First-principles data

crystal & space group & system & theory & remark & result \\
\hline
ScZrFe3Ge & P63mc & (10-10) surface plane & r2SCAN & - & E_surf 2.1 J m⁻² \\
Gd3Ni2Pb & I4cm & - & r2SCAN & - & E_form -0.4 eV atom⁻¹ \\
InAlO & R-3m & - & r2SCAN & - & ρ_calc 5.29 g cm⁻³; E_hull (compound itself excluded from the hull) 351 meV per atom; E_coh 4.43 eV atom⁻¹; N(EF) 0.29 per eV per atom \\
AuAs & Imma & non-spin-polarized & r2SCAN+rVV10 & - & volume 20 Å³/atom \\
Mg2Al4Se7S & R3m & - & HSE06 & - & theoretical smallest valence-to-conduction band separation at the same k-point 2.11 eV; theoretical band gap with SOC 1.97 eV \\
Y4GaN5 & Pmn21 & - & r2SCAN & - & ρ_calc 6.00 g cm⁻³; E_hull (compound itself excluded from the hull) 144 meV per atom; E_coh 5.88 eV atom⁻¹ \\
CsGa3Te8Cl12 & P1 & - & r2SCAN+rVV10 & - & E_form -1.0 eV atom⁻¹ \\
GaVO3 & R3c & - & r2SCAN+U & - & B0 224 GPa \\
AgPtSe2 & P21/m & - & r2SCAN+rVV10 & - & volume 20 Å³/atom \\
SrLa2Al2VO9 & I4/mmm & - & HSE06 & the magnetic order is undecided & site magnetic moment (max.) 0.79 Bohr magnetons; magnetisation μ0M 0.07 T; energy advantage of parallel spin alignment over the best alternative arrangement 0.0 meV per magnetic atom \\
Ru3Te5 & C2/c & - & r2SCAN+rVV10 & - & ρ_calc 8.96 g cm⁻³; E_hull (compound itself excluded from the hull) 135 meV per atom; E_coh 4.33 eV atom⁻¹ \\
spinel Y2MgTe4 & - & (100) surface plane & r2SCAN & - & E_surf 0.5 J m⁻² \\
Sr3Y2P4 & C2/m & - & r2SCAN & - & E_form -1.5 eV atom⁻¹ \\
CuFeInO4 & P2/m & - & r2SCAN+U+rVV10 & - & magnetic moment per atom 0.0 Bohr magnetons per atom \\
scandium monobismuthide & P63/mmc & - & r2SCAN+rVV10 & - & ρ_calc 7.73 g cm⁻³; E_coh 4.24 eV atom⁻¹; N(EF) 0.20 per eV per atom \\
BaLaNbO5 & P21/c & - & r2SCAN & - & E_form -3.3 eV atom⁻¹ \\
LaSbS & P4/nmm & (110) surface plane & r2SCAN+rVV10 & - & work function φ 3.9 eV \\
Na3LiFe4O12 & R3 & - & r2SCAN & - & ρ_calc 3.87 g cm⁻³; E_hull (compound itself excluded from the hull) 6 meV per atom; E_coh 4.39 eV atom⁻¹ \\
MgGeO2(OH)2 & Pm & - & HSE06+D3 & - & theoretical smallest valence-to-conduction band separation at the same k-point 5.68 eV; ρ_calc 4.41 g cm⁻³; E_hull (compound itself excluded from the hull) 34 meV per atom \\
K3Mg4Ga4(NO)F24·H2O & P1 & (101) surface plane & r2SCAN & perhaps lowered by a distortion & E_surf 0.8 J m⁻² \\
AlTa3N6 & Cmcm & - & r2SCAN & - & theoretical smallest valence-to-conduction band separation at the same k-point 1.67 eV \\
NaBiCuTaO6 & R3 & - & HSE06 & - & theoretical VBM–CBM gap 1.9 eV \\
Ta2Ni8Cu2Zn5Al3 & P4mm & - & r2SCAN & - & E_form -0.3 eV atom⁻¹ \\
Cu(OH)Br & P21/c & - & HSE06+D3 & - & E_form -0.7 eV atom⁻¹ \\
VPdSi & Pnma & (112) surface plane & r2SCAN & - & work function φ 4.6 eV \\
Ba3MoS6 & Cm & - & r2SCAN & - & volume 28 Å³/atom \\
CaSc5Mn3 & P-1 & - & r2SCAN & - & magnetic moment per atom 0.0 Bohr magnetons per atom \\
Bi6Fe4O15 & P1 & - & r2SCAN+U & - & volume 15 Å³/atom \\
Fe9Ti3O16 & P1 & - & r2SCAN+U & - & theoretical smallest valence-to-conduction band separation at the same k-point 1.10 eV \\
NiMnS2 & P63/mmc & - & r2SCAN+rVV10 & - & site magnetic moment (max.) 4.18 Bohr magnetons; magnetisation μ0M 0.00 T; energy advantage of parallel spin alignment over the best alternative arrangement -77 meV per magnetic atom \\
TiGe5 & P21/m & - & r2SCAN & - & ρ_calc 5.59 g cm⁻³; E_hull (compound itself excluded from the hull) 59 meV per atom; E_coh 4.18 eV atom⁻¹; N(EF) 0.14 per eV per atom \\
AlB3C3 & C2/m & - & diffusion Monte Carlo on cohesion (with LDA's fixed nodes) & - & cohesive energy E_coh from diffusion quantum Monte Carlo 6.46 eV atom⁻¹ \\